DFT results

According to r2SCAN+rVV10, Ag₇Tl (space group Fm3̄m, #225) (remark: doubtful: the k-mesh, or the interpolation on it, may be too coarse) has a mean density of states in a window of roughly ±0.2 eV centred on EF of 0.203 states/eV per atom.
According to SCAN, FeRh2Ga3 (space group P4/mmm) has a mean density of states in a window of roughly ±0.2 eV centred on EF of 0.267 states/eV per atom.
At the r2SCAN meta-GGA level, BeCu₄S₅ (space group R3m, #160) shows a mean density of states in a window of roughly ±0.2 eV centred on EF of 0.635 states/eV per atom.
At the r2SCAN meta-GGA level, Pd₃V (space group Pm3̄m, #221) (remark: doubtful: the run may have ended in a false, metastable or unconverged electronic or spin state) shows a mean density of states in a window of roughly ±0.2 eV centred on EF of 1.208 states/eV per atom, an average Fermi velocity of 2.336 10⁵ m/s and a DOS spin polarization near EF of 79.69 %.
At the PBEsol+SOC level, Al₂GaHf₂W (space group C2/m, #12) shows a mean density of states in a window of roughly ±0.2 eV centred on EF of 0.660 states/eV per atom.
According to r2SCAN meta-GGA, NbPd₂ (space group Immm, #71) (+2.4% biaxial strain in the (001) plane, other dimensions held) has a mean density of states in a window of roughly ±0.2 eV centred on EF of 0.627 states/eV per atom, an average Fermi velocity of 5.331 10⁵ m/s, an elastic strain energy of 25.45 meV per atom and an average in-plane normal stress (+ tensile, − compressive) of 10.18 GPa.
According to vdW-DF-cx, Hf₂MoSe₄Te₂ (space group P6̄m2, #187) (on the lattice of W2MoSe4Te2) has a mean density of states in a window of roughly ±0.2 eV centred on EF of 0.318 states/eV per atom.
According to rev-vdW-DF2, AgAuBr₅ (space group C2/m, #12) (+0.8% biaxial strain in the (100) plane) has a mean density of states in a window of roughly ±0.2 eV centred on EF of 0.451 states/eV per atom, an elastic strain energy of 0.583 meV per atom and an average in-plane normal stress (+ tensile, − compressive) of 0.383 GPa.
According to AM05, CrB-type BNb has a mean density of states in a window of roughly ±0.2 eV centred on EF of 0.244 states/eV per atom and an average Fermi velocity of 5.898 10⁵ m/s.
According to DFT (PBEsol), AgAl₅NbW₂ (space group C2, #5) (-1% biaxial strain in the (100) plane) (remark: doubtful: it relaxed to a cell whose proportions differ from the given one's by over 8%) has a mean density of states in a window of roughly ±0.2 eV centred on EF of 0.550 states/eV per atom, an elastic strain energy of 1.760 meV per atom and an average in-plane normal stress (+ tensile, − compressive) of -1.732 GPa.
According to DFT (PBEsol), Cd₃Cu₂InMg₂ (space group C222, #21) (on the lattice of Mg2Cd3AgCu2) (remark: doubtful) has a mean density of states in a window of roughly ±0.2 eV centred on EF of 0.371 states/eV per atom.
At the r2SCAN meta-GGA level, C₃Mo₄Ta₂ (space group C2/m, #12) (C2/m order with 39% unlike pairs) shows a mean density of states in a window of roughly ±0.2 eV centred on EF of 0.425 states/eV per atom and an energy per atom referenced to the C2/m-ordered phase with 50% unlike pairs of 1.070 meV per atom.
According to MS1, AgCeCu₂ (space group P6₃/mmc, #194) (remark: doubtful: the average over energy may be far from the value at the Fermi level itself, and can even change the other way) has a mean density of states in a window of roughly ±0.2 eV centred on EF of 1.738 states/eV per atom.
At the DFT (PBEsol) level, LuFeGe2 (space group Cmcm) (on the lattice of YFeGe2) shows a mean density of states in a window of roughly ±0.2 eV centred on EF of 0.850 states/eV per atom.
According to DFT (PBEsol), Hf₂Hg₃Rh (space group P4mm, #99) has a mean density of states in a window of roughly ±0.2 eV centred on EF of 0.580 states/eV per atom.
At the DFT (PBEsol) level, Ag₂BaMnSe₄ (space group I222, #23) shows a mean density of states in a window of roughly ±0.2 eV centred on EF of 0.357 states/eV per atom, a DOS spin polarization near EF of 76.99 % and a largest on-site spin moment of 3.115 μ_B.